First-principles data

With r²SCAN+rVV10, we obtain for Li2ZnSiS4 (space group Pmn21) an incompressibility of 51 GPa.
With r²SCAN+rVV10, we obtain for CaCuSb (space group P4/nmm) an incompressibility of 61 GPa.
Calculations on Ag2InAlTe4 (space group I-4, tetragonal) with r²SCAN+rVV10 yield an incompressibility of 47 GPa.
Calculations on Th2ScC2As (space group P63/mmc, hexagonal) with r2SCAN meta-GGA yield an incompressibility of 120 GPa.